First-principles data

DD-RSH-CAM with spin-orbit coupling gives CsAlSiS4 [I-4] a calculated DD-RSH-CAM direct–fundamental gap difference Eg,dir − Eg of 0.03 eV. r2SCANh predicts that AlSi3P [Cc] has a magnetic moment per atom of 0.00 μ_B/atom. PBE gives LiCoMnO4 [Imma] a magnetic moment per atom of 0.00 μ_B/atom. r2SCAN gives tetragonal NiPd3Zn [P4/nmm] an energy above the convex hull of competing phases of 28 meV atom⁻¹. HSE06 predicts that KGe3AsSe5 [P1] has a calculated minimum vertical gap between the valence and conduction bands of 1.92 eV. r2SCAN+D4 gives AlOF [R3m] a cell volume per atom of 10.1 Å³/atom. HSE06 predicts that K2CuGaP2 [P42/m] has an enthalpy of formation of -0.45 eV per atom. PBE predicts that Au4Zn [I4/m] has a bulk modulus of 131 GPa. r2SCAN gives Rb3LaF6 [P-3m1] a ρ of 4.12 g/cc, an energy above the convex hull of competing phases of 28 meV atom⁻¹ and a cohesive energy of 4.67 eV per atom. r2SCAN+U predicts that monoclinic Ag2WTcO6 [P2_1/c] has a maximum local magnetic moment of 1.50 μ_B, a saturation magnetisation μ_0M_s of 0.00 T and a min(E_non-FM) − EFM of -143 meV per magnetic atom. r2SCAN+rVV10 gives rhombohedral AlSiSe3 [R-3] a magnetic moment per atom of 0.00 μ_B/atom. r2SCAN gives orthorhombic Sr2Mn3AsP3 [Imm2] a ρ of 4.51 g/cc, an energy above the convex hull of competing phases of -15 meV atom⁻¹ and a cohesive energy of 3.91 eV per atom.